Simulation summary

HSE06 on r2SCAN geometries run on amorphous In-Ga-Zn oxide (In:Ga:Zn = 1:2:1), Zn atom (bonded to 4 O; to 5 O without the defect; 2.62 Å from the defect) at an O vacancy (charge +2; the missing O was bonded to 1 In and 2 Ga; nearest metals Ga at 2.0 Å, In at 2.4 Å, Ga at 2.6 Å, Zn at 2.6 Å and In at 3.2 Å) (remark: such values missed their lab check; a learned potential made the glass; includes a lasting rearrangement of the glass) finished: zinc-67 quadrupolar coupling C_Q = -17.5 MHz